formula & space group & functional & distance to the next valence band [eV] \\
\hline
NaBa4P3O & I4/mcm & r²SCAN+rVV10 & 0.04 \\